[PBE0] Ga₇NiO₂₈Si₈ in P1, #1: theoretical density = 4.17 g/cm^3, formation energy ΔEcp relative to the most competing phases = 72 meV per atom
[r2SCAN] yttrium oxytelluride in I4/mmm, #139: theoretical density = 5.84 g/cm^3, formation energy ΔEcp relative to the most competing phases = -108 meV per atom, cohesive energy of the solid = 6.49 eV atom⁻¹
[r2SCAN] W2P3 in C2/m: theoretical density = 9.83 g/cm^3, formation energy ΔEcp relative to the most competing phases = 24 meV per atom, cohesive energy of the solid = 5.62 eV atom⁻¹, DOS at the Fermi level = 0.30 per eV per atom
[r2SCAN] MnPZr in Pnma, #62: theoretical density = 6.62 g/cm^3, formation energy ΔEcp relative to the most competing phases = -58 meV per atom, cohesive energy of the solid = 5.20 eV atom⁻¹, DOS at the Fermi level = 0.27 per eV per atom
[r2SCAN] BaN₂Ti in P4/nmm, #129: theoretical density = 5.55 g/cm^3, formation energy ΔEcp relative to the most competing phases = -117 meV per atom, cohesive energy of the solid = 5.60 eV atom⁻¹
[r2SCAN] Ir₅Rh in Cmmm, #65: theoretical density = 20.86 g/cm^3, formation energy ΔEcp relative to the most competing phases = 1 meV per atom, cohesive energy of the solid = 6.86 eV atom⁻¹, DOS at the Fermi level = 0.89 per eV per atom
[r2SCAN] In₃Na₃O₈Pt in C2/m, #12: theoretical density = 6.33 g/cm^3, formation energy ΔEcp relative to the most competing phases = 68 meV per atom, cohesive energy of the solid = 4.18 eV atom⁻¹
[r2SCAN] Sr2SnO4 in P42/ncm: theoretical density = 5.70 g/cm^3, formation energy ΔEcp relative to the most competing phases = -11 meV per atom, cohesive energy of the solid = 5.22 eV atom⁻¹
[r2SCAN] HfMo₁₂O₄₈Sc₇ in P1, #1: theoretical density = 3.22 g/cm^3, formation energy ΔEcp relative to the most competing phases = 18 meV per atom, cohesive energy of the solid = 6.16 eV atom⁻¹, DOS at the Fermi level = 0.21 per eV per atom
[r2SCAN+rVV10] OsSbTe in P2₁/c, #14: theoretical density = 10.94 g/cm^3, formation energy ΔEcp relative to the most competing phases = -12 meV per atom, cohesive energy of the solid = 4.77 eV atom⁻¹; vs experiment: density = 10.96 g/cm³ (arsenopyrite type, 298 K, X-ray density)
[r2SCAN+rVV10] Ag₂Sn₂Sr in I4/mmm, #139: theoretical density = 7.13 g/cm^3, formation energy ΔEcp relative to the most competing phases = -9 meV per atom, cohesive energy of the solid = 3.44 eV atom⁻¹, DOS at the Fermi level = 0.31 per eV per atom
[r2SCAN] MgN₄Ti₃ in Cmmm, #65: theoretical density = 4.87 g/cm^3, formation energy ΔEcp relative to the most competing phases = -2 meV per atom, cohesive energy of the solid = 6.13 eV atom⁻¹, DOS at the Fermi level = 0.31 per eV per atom
[r2SCAN+U+rVV10] O₄₇W₁₇ in P2/m, #10: theoretical density = 7.47 g/cm^3, formation energy ΔEcp relative to the most competing phases = -2 meV per atom, DOS at the Fermi level = 0.07 per eV per atom
[r2SCAN] Mg₄Mo₂O₉ in P-3c1, #165: theoretical density = 4.59 g/cm^3, formation energy ΔEcp relative to the most competing phases = 80 meV per atom, cohesive energy of the solid = 5.46 eV atom⁻¹
[r2SCAN+rVV10] CrGa₁₁Se₃₀ in P1, #1: theoretical density = 5.04 g/cm^3, formation energy ΔEcp relative to the most competing phases = 45 meV per atom, cohesive energy of the solid = 3.27 eV atom⁻¹
[r2SCAN+rVV10] Na2Ga4O7 in P-31m: theoretical density = 4.95 g/cm^3, formation energy ΔEcp relative to the most competing phases = 53 meV per atom, cohesive energy of the solid = 4.71 eV atom⁻¹
[r2SCAN+rVV10] ClCrO₄Sm in C2/m, #12: theoretical density = 4.32 g/cm^3, formation energy ΔEcp relative to the most competing phases = -29 meV per atom
[r2SCAN] Mo₁₇N₃₆Ru in Cm, #8: theoretical density = 7.27 g/cm^3, formation energy ΔEcp relative to the most competing phases = 88 meV per atom, cohesive energy of the solid = 5.41 eV atom⁻¹
[r2SCAN] HoRh in Pm-3m: theoretical density = 11.45 g/cm^3, formation energy ΔEcp relative to the most competing phases = -102 meV per atom, DOS at the Fermi level = 0.41 per eV per atom
[r2SCAN] Ge₂Si₂Ti₅ in Pnma, #62, ISPIN = 1: theoretical density = 5.24 g/cm^3, cohesive energy of the solid = 5.29 eV atom⁻¹, DOS at the Fermi level = 0.515 per eV per atom
[r2SCAN] Co5Ir4 in I4/mmm: theoretical density = 15.74 g/cm^3, formation energy ΔEcp relative to the most competing phases = 75 meV per atom, cohesive energy of the solid = 5.72 eV atom⁻¹, DOS at the Fermi level = 1.08 per eV per atom
[r2SCAN+rVV10] Pb₂Se₅ in P1, #1: theoretical density = 6.95 g/cm^3, formation energy ΔEcp relative to the most competing phases = 88 meV per atom, cohesive energy of the solid = 3.11 eV atom⁻¹
[r2SCAN] O₈RbSn₄ in I4/m, #87: theoretical density = 6.08 g/cm^3, formation energy ΔEcp relative to the most competing phases = 44 meV per atom, cohesive energy of the solid = 4.59 eV atom⁻¹, DOS at the Fermi level = 0.09 per eV per atom
[r2SCAN] Ni₃RuV₄Zr₄ in Pm, #6: theoretical density = 7.52 g/cm^3, formation energy ΔEcp relative to the most competing phases = 82 meV per atom, cohesive energy of the solid = 5.42 eV atom⁻¹, DOS at the Fermi level = 0.93 per eV per atom
[r2SCAN+rVV10] L11 silver antimony telluride: theoretical density = 7.24 g/cm^3, formation energy ΔEcp relative to the most competing phases = 11 meV per atom, cohesive energy of the solid = 2.84 eV atom⁻¹, DOS at the Fermi level = 0.25 per eV per atom; vs experiment: AgSbTe2 (Fm-3m): density = 7.12 g/cm³ (composition possibly Ag19Sb29Te52)
[r2SCAN] N₁₂PtZr₂₃ in Pmm2, #25: theoretical density = 7.09 g/cm^3, formation energy ΔEcp relative to the most competing phases = 136 meV per atom, cohesive energy of the solid = 6.69 eV atom⁻¹, DOS at the Fermi level = 0.47 per eV per atom
[r2SCAN+U+rVV10] Ta2VO6 in P42/mnm: theoretical density = 8.15 g/cm^3, formation energy ΔEcp relative to the most competing phases = -59 meV per atom
[revTPSS] As₂CaCo₂ in I4/mmm, #139: theoretical density = 6.45 g/cm^3, DOS at the Fermi level = 0.52 per eV per atom
[r2SCAN+U] Mn₉O₁₆Zn₃ in P-4m2, #115: theoretical density = 5.13 g/cm^3, formation energy ΔEcp relative to the most competing phases = 0 meV per atom
[r2SCAN] L12 HfRh₃: theoretical density = 13.47 g/cm^3, formation energy ΔEcp relative to the most competing phases = -94 meV per atom, cohesive energy of the solid = 6.45 eV atom⁻¹, DOS at the Fermi level = 0.80 per eV per atom
[r2SCAN] Ga₁₆Rh₇Zr₆ in Fm-3m, #225: theoretical density = 8.50 g/cm^3, formation energy ΔEcp relative to the most competing phases = 40 meV per atom, cohesive energy of the solid = 4.77 eV atom⁻¹, DOS at the Fermi level = 0.56 per eV per atom
[r2SCAN+rVV10] CrNbS5 in P21/m: theoretical density = 3.86 g/cm^3, formation energy ΔEcp relative to the most competing phases = 4 meV per atom, cohesive energy of the solid = 4.63 eV atom⁻¹, DOS at the Fermi level = 0.25 per eV per atom